Computed values

crystal; symmetry; system; theory; remark; result
GaS; R-3m; F on S's site; hybrid DFT (HSE06); further charges may be stable; "transition level above valence band (+1/-1) 1.33 eV; transition level below conduction band (+1/-1) 1.09 eV"
MoRb2O2F4; #40; F self-interstitial, growth conditions giving the lowest defect formation energy; r2SCAN with HSE06 band edges; -; "formation energy with Fermi level at valence band top (charge +1) 1.04 eV; formation energy with Fermi level at valence band top (charge 0) 1.96 eV; formation energy with Fermi level at valence band top (charge -1) 4.74 eV"
alpha-quartz silicon dioxide; -; As atom occupying a Si lattice site next to a N atom occupying an O lattice site; PBE0; the host may rearrange around As_Si–N_O(-2); transition level above valence band (0/-2) 6.38 eV
Ag2GeTe2Se (1 0 0); #36; top layer Te, then Ag, from the bulk band edges; hybrid DFT (HSE06); -; ionization potential 5.26 eV
Ca5Ge3O11; #2; Pm atom occupying a Ca lattice site, 2i site at (0.29, 0.7, 0.0); r2SCAN with HSE06 band edges; "further charges may be stable; 4f levels left out"; "transition level above valence band (+1/-1) 4.03 eV; transition level below conduction band (+1/-1) 1.16 eV"
PtGdP (10-11); #187; top layer Pt, then Gd; DFT (r2SCAN); -; work function 3.69 eV
tetrapotassium decachloro-μ-oxodiruthenate (1 0 1); #139; top layer half a plane of K, then 2 Cl, from the bulk band edges; r2SCAN+rVV10; -; electron affinity 4.89 eV
sinoite (disilicon dinitride oxide); -; F atom occupying an O lattice site next to interstitial H; hybrid DFT (HSE06); -; "binding energy (positive if they attract) (Fermi level at the valence band's top) -0.91 eV; binding energy (positive if they attract) (Fermi level at the conduction band's bottom) 0.19 eV"
OsBr2Cl6; P21/c; -; r2SCAN+rVV10; -; "energy above hull 52 meV/atom; cohesive energy 2.59 eV/atom; density 3.76 g/cm³; formation energy with spin-orbit coupling -0.431 eV/atom"
antifluorite Rh2As (1 0 0); -; top layer half a plane of As, then 2 Rh; DFT (r2SCAN); -; outer atoms move out from slab middle (As) -0.31 Å
Pb4(CO3)Cl6·H2O; P21/m; neutral O vacancy, site 2e at 0.75 0.25 0.57, O-rich; r2SCAN+rVV10; -; formation energy 3.54 eV
Rb2CdCl4; I4/mmm; interstitial Cd, in the growth that favours it most; r2SCAN+rVV10 with HSE06 band edges; further charges may be stable; formation energy with Fermi level in mid gap -0.36 eV
BiAsTe3; R-3m; random alloy; r2SCAN+rVV10; -; "mixing energy 16.6 meV/atom; interaction parameter 0.166 eV per shared site; density 6.85 g/cm³; volume above Vegard's law 2.3 %"
AlAs0.508P0.492; #216; chemically disordered alloy; DFT (r2SCAN); -; "mean nearest neighbour distances (Al–P) 2.38 Å; mean nearest neighbour distances (Al–As) 2.45 Å"
Mo5Ta3 (0 1 3); #71; top layer Ta, then Ta and Mo; DFT (r2SCAN); -; work function 3.78 eV
Y4In2O; I4/mmm; (101) surface, ending in Y over In; DFT (r2SCAN); -; work function 3.06 eV